| formula | method | energy relative to the Pbca structure [meV/atom] |
|---|---|---|
| monoclinic hafnium(IV) oxide | MACE-MPA-0 (machine-learned potential) | -7.94 |